According to HSE06 on r²SCAN geometries, bulk Si (Fd-3m) containing C_Si defects at a site fraction of 1.85% (9.2×10²⁰ cm⁻³) (non-SOC calculation, ordered array of neutral impurities, host at its undoped r2SCAN lattice constants) (remark: not checked against measurements) has a VBM energy of the doped crystal relative to the pristine VBM, after alignment at the host cores of 0.007 eV, a remaining spectral weight at the top of the valence band of 97 %, a C character at the top of the valence band of 1.3 %, a ΔE$_{C}$ on doping (host-core aligned) of -0.003 eV, a conduction-band-edge spectral weight after doping of 94 % and a C contribution to the conduction band minimum of 2.3 %.

According to r²SCAN+rVV10, adsorbed atomic Br on (2×1) Si(100) in which every dimer has one OH at one end and one H at the other, the OH ends all on the same side of the row (adsorbate surface density 0.85 × 10¹⁸ m⁻²) (remark: a self-trapped state could be lower; the gap nearly closes, so it's sensitive to the cell and method) has a Bader charge on the adsorbate (net, positive for electron loss) of -0.65 e, an adsorption-induced vacuum level shift of 1.05 eV and an absolute Hirshfeld spin moment of the adsorbate of 0.04 Bohr magnetons.

At the DFT (r2SCAN) level, a Zn atom (with a share of the trapped electrons; neighbours O at 2.00, 2.00 and 2.02 Å; nearest metal In at 2.85 Å; 1.43 Å from the defect) at an O vacancy (charge 0; the missing O was bonded to 2 In, 1 Ga and 1 Zn; nearest metals Zn at 1.4 Å, In at 2.3 Å, In at 2.4 Å, Ga at 2.4 Å and Zn at 3.5 Å) in amorphous 2:1:1 indium-gallium-zinc oxide (remark: a learned potential made the glass; it may ionize in a larger cell) shows an additional s electron count in the atom's sphere compared with its defect-free value of 0.10.

According to transition-state theory on HSE06-D3(BJ)//r²SCAN+rVV10, dichlorodimethylsilane adsorbed on amorphous SiO2 with 4.1 OH per nm² (1.45 nm² cell, gas at 10 Pa) (remark: not checked against measurements; one patch of a glass that a learned potential made; the slab has a lower form) has a common logarithm of the fraction of sites occupied by the intact molecule at equilibrium at 250 °C, disregarding reactions of -4.1.

According to r²SCAN+rVV10, the TiN/Zn$_{0.67}$Mg$_{0.33}$O/TiN stack in short circuit ((0001)-oriented wurtzite film, Ti-terminated (111) electrodes) (8 cation layers thick, ordered alloy with zigzag minority-cation chains, rock-salt TiN strained to match the film, single domain) (remark: not checked against measurements; the electrode is strained by up to 6.1%; an interface reacted; carriers spilled into the film in r2SCAN+rVV10, so barriers and fields reflect a pinned band edge, not the interface) has a bulk-normalized out-of-plane polarization at the film's midplane of 105 %.

At the r²SCAN-D4//ωB97X-D3(BJ) level, the gas-phase dissociative electron attachment e⁻ + YO(OH) → YO + OH⁻ (remark: not checked against measurements) shows a thermodynamic energy threshold E$_{thr}$ at 0 K of 2.94 eV.

At the RPBE on rescaled rev-vdW-DF2 geometries level, a single I dopant replacing a host atom 0.7 Å under the Ru(10$\bar{1}$0) surface (I moves off-site on relaxation) (remark: the same calculation in rev-vdW-DF2 missed its lab check on pure metals) shows an incorporation energy of I in place of Ru (I supplied by gaseous HI minus ½ H$_{2}$, displaced atom going to crystalline Ru) of -0.89 eV and a segregation energy ΔE$_{seg}$ referenced to a like site 4.6 Å beneath the surface (negative values favour this site) of -5.13 eV.

At the PBE0-D3(BJ) level, the gas-phase reaction Ti(OiPr)4 + SiH4 → TiH(OiPr)3 + SiH3(OiPr) shows an absolute value of the TS imaginary frequency of 211 cm⁻¹, an internuclear distance of the partially broken Si-H bond in the activated complex of 1.607 Å, an internuclear distance of the partially broken Ti-O bond in the activated complex of 2.003 Å, an interatomic distance between titanium and hydrogen in the transition state, for the bond that forms of 1.943 Å and an interatomic distance between oxygen and silicon in the transition state, for the bond that forms of 1.842 Å.

At the ωB97M-V/SMD//B3LYP-D4 level, the aqueous-phase reaction between HF and SiHF$_{2}$(SiH$_{3}$) forming SiHF$_{3}$ and SiH$_{4}$ (in pure water, 1 M undissociated molecules, continuum solvation only) (remark: checked against only a few measurements; the continuum hydrates HF too weakly) shows a Gibbs free energy of reaction at 25 °C of -156.7 kJ mol⁻¹ and an E$_{el}$(products) − E$_{el}$(reactants) of -151.4 kJ mol⁻¹.

According to DFT (r2SCAN), a free-standing [100] NW (diameter 0.43 nm) of CoSi [P2$_{1}$3] (6-atom Co$_{3}$Si$_{3}$ repeat unit) (remark: this method missed its lab check on elements' work functions; partly reconstructed from the ideal cut; magnetic here, unlike the bulk, perhaps spuriously) has a Φ of 4.68 eV.

According to RPBE on rescaled rev-vdW-DF2 geometries, As in place of one Al atom 4.2 Å below the Al/Ni-terminated NiAl(110) surface (remark: the same calculation in rev-vdW-DF2 missed its lab check on pure metals) has a substitutional impurity formation energy (μ_As set by gaseous AsH$_{3}$ minus 3/2 H$_{2}$, μ_Al by bulk solid Al) of 1.34 eV.

According to scalar-relativistic r²SCAN, a single gas-phase pair of neutral Ti and Ag atoms (for the lowest-energy unrestricted determinant found) has an expectation value of S² at a separation of 2 Å of 3.77, an expectation value of S² at a separation of 2.2 Å of 3.78 and an expectation value of S² at a separation of 2.4 Å of 3.79.